Simulation summary

crystal & space group & case & functional & result & observed \\
\hline
Cd3ZnTe4 & Cm & - & PBEsol & unit cell dimension a 16.74 angstrom; cell parameter along the b axis 4.503 angstrom; c 7.810 angstrom; ρ 5.816 g cm⁻³; nearest-neighbor distance averaged over all atoms 2.723 angstrom; β angle of the conventional unit cell 117.7 degrees & - \\
CsCl-type BaTe & - & - & HSE06 & unit cell dimension a 4.224 angstrom; ρ 5.839 g cm⁻³; nearest-neighbor distance averaged over all atoms 3.658 angstrom; avg. distance from Te to its 8 NNs 3.658 angstrom & BaTe (phase not stated): density 5.13 g/cm³ (cubic) \\
epsilon-In$_{2}$S$_{3}$ & - & substitutional Br on the S site, 1 out of 18 & r2SCAN & unit cell dimension a 6.657 angstrom; c 18.00 angstrom; mean distance between the dopant and its 4 nearest neighbours 2.963 angstrom; ΔV/V (per-atom volumes) 3.090 % & - \\
orthorhombic Ir$_{5}$RhAl$_{6}$ & Cmmm & - & r2SCAN & unit cell dimension a 4.232 angstrom; cell parameter along the b axis 12.70 angstrom; c 5.973 angstrom; ρ 12.69 g cm⁻³; nearest-neighbor distance averaged over all atoms 2.584 angstrom; separation of the closest pair of atoms 2.580 angstrom & - \\
zinc-blende GaP & F-43m & - & HSE06 & unit cell dimension a 5.465 angstrom & a = 5.45 Å (zincblende, table headed low temperature) \\
monoclinic CaScAuSe$_{3}$ & P2$_{1}$/m & - & r2SCAN & unit cell dimension a 7.782 angstrom; cell parameter along the b axis 3.937 angstrom; c 9.240 angstrom & - \\
tetragonal Ca$_{2}$Pt$_{7}$GaP$_{3}$ & I$\bar{4}$m2 & - & r2SCAN & unit cell dimension a 4.005 angstrom; c 27.14 angstrom & - \\
cubic MgZrIrAl & F$\bar{4}$3m & substitutional Y on the Zr site, 1 out of 8 & r2SCAN & unit cell dimension a 6.446 angstrom; mean distance between the dopant and its 8 nearest neighbours 2.850 angstrom; ΔV/V (per-atom volumes) 1.224 % & - \\
rhombohedral Ca$_{2}$LuSbO$_{6}$ & R$\bar{3}$ & - & HSE06 & unit cell dimension a 5.711 angstrom; c 13.88 angstrom; ρ 6.008 g cm⁻³; nearest-neighbor distance averaged over all atoms 2.071 angstrom; separation of the closest pair of atoms 1.981 angstrom & - \\
NaAlSe2 & C2/m & - & HSE06 & unit cell dimension a 6.465 angstrom; cell parameter along the b axis 13.71 angstrom; c 6.215 angstrom & - \\
orthorhombic Gd$_{2}$S$_{3}$ & Pnma & substitutional As on the S site (site 3 of 3), 1 out of 24 & PBEsol & unit cell dimension a 7.244 angstrom; cell parameter along the b axis 3.910 angstrom; c 15.09 angstrom; mean distance between the dopant and its 6 nearest neighbours 2.911 angstrom; ΔV/V (per-atom volumes) 0.550 % & - \\
monoclinic Sc$_{3}$Ni$_{7}$B$_{2}$ & C2/m & - & PBEsol & unit cell dimension a 8.426 angstrom; cell parameter along the b axis 4.862 angstrom; c 7.438 angstrom & - \\